First-principles data

Pr3Si2S8Br [C2/c, No. 15]
functional: HSE06
remark: 4f levels left out
calculated band gap: 3.68 eV

Al31Bi [Pm-3m], (111) surface
functional: r2SCAN
surface energy: 0.79 J/m2

CdZnGe2As4 [I-4]
functional: the study of doping limits (r²SCAN+rVV10, against HSE06's band edges)
n-type doping limit below the conduction-band bottom: -0.15 eV
p-type doping limit above the valence-band top: -0.11 eV

K2SnP2 (potassium tin phosphide) [Ibam, No. 72]
functional: QSGW
least direct gap by QSGW: 3.15 eV

AgMg3Al4(HPO4)4(PO4)4·8H2O [P1, No. 1]
functional: r2SCAN
remark: the magnetic order is undecided
largest atomic moment: 0.55 μB
magnetisation: 0.02 T
lead of parallel spins over the best other order: 0.0 meV per magnetic atom

InGeTe3 [R-3]
functional: r2SCAN
energy of formation: -0.28 eV/atom

CuGa3As2Te2 [P-4m2, No. 115]
functional: r²SCANh
calculated least direct gap: 0.90 eV
calculated band gap with spin-orbit coupling: 0.76 eV
density: 5.67 g/cm³
energy above competing phases: 18 meV/atom

intermetallic Pt5ZnAl2 [Cmmm, No. 65]
functional: r2SCAN
energy of formation: -0.83 eV/atom

AuScW2O8 [P2/c], (010) surface
functional: r2SCAN
surface energy: 0.28 J/m2

CdGeO3 ilmenite [R-3], neutral O vacancy, O-rich
functional: HSE06
defect formation energy: 4.01 eV

BaAg2In2 [Pnma], (302) surface
functional: r2SCAN
work function: 3.39 eV

PbPa15N16 (lead protactinium nitride) [Im-3m, No. 229]
functional: PBEsol
net moment: 0.00 μB/atom